Calculations on a LaIrAl3(100) slab (I4mm, No. 107) (film 6.4 angstroms in thickness) with LDA (VWN) (remark: doubtful: it includes the strain energy of another functional's geometry) yield a surface energy per unit area of 1.51 J/m2. With r2SCAN, we obtain for Rb2MnF5 (P4/mmm, No. 123) (remark: not the ground state) a G_H of 12.92 GPa, an E_Hill of 33.03 GPa, a second-order elastic constant C11 of 42.21 GPa, a second-order elastic constant C12 of 4.64 GPa, a second-order elastic constant C13 of 14.68 GPa and a second-order elastic constant C33 of 90.47 GPa. With r2SCAN+D3(BJ), we obtain for HfTiTe4 (P-3m1) a cell parameter a of 3.880 angstrom and a lattice parameter c of 26.36 angstrom. Calculations on a phosphorus atom occupying a sulfur lattice site (P(S)) (site 2 of 5) in Sn3Ge2S5Se5 (P1, No. 1) (1 of 10 replaced) with SCAN+rVV10 (remark: doubtful: it includes the strain energy of another functional's geometry) yield a substitution energy of 1.98 eV. Calculations on Co4Sb4TeS3 (P1, No. 1) with HSE06 (remark: doubtful: it includes the strain energy of another functional's geometry) yield a ΔE_mix vs. P21/c CoSbS and P21/c CoSbTe of 49.93 meV atom⁻¹. Calculations on LaCrF6 (Fm-3m) with r2SCAN+rVV10 yield a calculated energy band gap of 3.52 eV. With HSE06, we obtain for the (11-20) surface of TaNb2VN4 (P-6m2) (4.3 Å film) an electron work function of 3.92 eV. Calculations on a neutral germanium-on-platinum antisite defect (Ge(Pt)) (next to 12 Pt) in Pt7Ge (Fm-3m, No. 225) (32 atoms per supercell) with HSE06 yield a N(E) within ~0.4 eV of E_F of 0.636 states/eV per atom. With HSE06, we obtain for a (110) film of Ti4MnIr (about 8 Å thick, with Pt for the outermost Ir) a calculated energy band gap of 0.00 eV. With r2SCAN, we obtain for the (100) surface of TiCuGeSi (P4/nmm) (7.2 Å film) (remark: doubtful) a N(E) within ~0.2 eV of E_F of 0.564 states/eV per atom. Calculations on YHfSb (P4/nmm, No. 129) with PBEsol yield an E_f of -0.81 eV atom⁻¹. Calculations on the (11-20) surface of Ag3Al (P-6m2) (4.3 Å film) with HISS (remark: doubtful) yield a N(E) within ~0.2 eV of E_F of 0.455 states/eV per atom.